Simulation summary

With r2SCAN+rVV10, we obtain for the (11-2) face of BCdCuS3 (space group Cc) (remark: may be polar) a surface energy of 0.61 J/m2. Calculations on the (112) face of ordered Na0.5Li0.5Ca2SbO (space group I4/mmm) with r2SCAN+rVV10 yield a surface energy of 1.09 J/m2.